We ran DFT-r2SCAN on rhombohedral MgZr7C4Bi2H4 in R-3m and found that its volume is 15.2 Å³/atom.
We ran r²SCAN+rVV10 on hexagonal CsCdAs (cesium cadmium arsenide) in P63/mmc and found that its formation energy is -0.53 eV/atom.
When the (110) surface of CrSnF7 in C2221 is calculated with DFT-r2SCAN, the adsorption energy of CO by the try's functional is -0.92 eV and the length of the adsorbed CO's bond is 1.118 Å.
When hydrogen in an interstitial position in cubic SnTe (tin telluride) in P213 is calculated with the study of a defect (r²SCAN+rVV10, against HSE06's band edges), the defect's formation energy in mid-gap, under the growth that favours it is 1.49 eV.